At the r2SCAN+rVV10 level, aniline adsorbed on TiN(111) with NH adsorbed at full coverage in the would-be N positions of the next layer (0.93 nm² cell) shows a shortest distance from the molecule's C to the surface's H of 2.58 Å and a Bader charge of the adsorbate of 0.01 e. According to r2SCAN+rVV10, (cyclopentadienyl)tris(dimethylamido)hafnium adsorbed on a full inhibitor layer of butyl(dimethylamino)dimethylsilane (bound by SiMe2(nBu)(NMe2) + H* → SiC6H15* + C2H7N; 2.5 per nm²), less one molecule per cell, on amorphous HfO2 surface with an OH density of 6.7 nm⁻² (1.19 nm² cell) (remark: one patch of a glass that a learned potential made) has a shortest distance from the molecule's C to the surface's H of 2.52 Å, a height of the precursor Hf atom above the topmost heavy atom of the undisturbed layer of 1.1 Å and a Bader charge of the adsorbate of 0.02 e. According to r2SCAN+rVV10, (benzene)(1,3-cyclohexadiene)ruthenium adsorbed on amorphous SiO2 surface with an OH density of 4.1 nm⁻² (1.45 nm² cell) (remark: one patch of a glass that a learned potential made; the slab has a lower form) has a shortest distance from the molecule's C to the surface's H of 2.11 Å and a Bader charge of the adsorbate of 0.08 e.